Calculated properties

At the a collision-limit estimate on CCSD(T)//PBE0-D3(BJ) level, the gas-phase reaction Si(NMe2)2 → Si(NMe2) + NMe2 (remark: not checked against measurements) shows a common logarithm of an upper bound on the high-pressure-limit rate constant in s⁻¹ at 200 °C of -18.7, a common logarithm of an upper bound on the high-pressure-limit rate constant in s⁻¹ at 300 °C of -12.0 and a common logarithm of an upper bound on the high-pressure-limit rate constant in s⁻¹ at 400 °C of -7.4.
According to a collision-limit estimate on ωB97M-V//PBE0-D3(BJ), the gas-phase reaction Zr(NMe2)3(OH) → Zr(NMe2)2(OH) + NMe2 (remark: not checked against measurements) has a common logarithm of an upper bound on the high-pressure-limit rate constant in s⁻¹ at 200 °C of -21.5, a common logarithm of an upper bound on the high-pressure-limit rate constant in s⁻¹ at 300 °C of -14.4 and a common logarithm of an upper bound on the high-pressure-limit rate constant in s⁻¹ at 400 °C of -9.5.
At the a collision-limit estimate on ωB97M-V//PBE0-D3(BJ) level, the gas-phase reaction TiCl3(OMe) → TiCl3 + OMe (remark: not checked against measurements; unsure, as CCSD(T) disagrees) shows a common logarithm of an upper bound on the high-pressure-limit rate constant in s⁻¹ at 200 °C of -21.9, a common logarithm of an upper bound on the high-pressure-limit rate constant in s⁻¹ at 300 °C of -14.8 and a common logarithm of an upper bound on the high-pressure-limit rate constant in s⁻¹ at 400 °C of -9.8.
At the a collision-limit estimate on ωB97M(2)//PBE0-D3(BJ) level, the gas-phase reaction [InCl2(OMe)]2 → 2 InCl2(OMe) (remark: not checked against measurements) shows a common logarithm of an upper bound on the high-pressure-limit rate constant in s⁻¹ at 200 °C of -6.4, a common logarithm of an upper bound on the high-pressure-limit rate constant in s⁻¹ at 300 °C of -1.7 and a common logarithm of an upper bound on the high-pressure-limit rate constant in s⁻¹ at 400 °C of 1.6.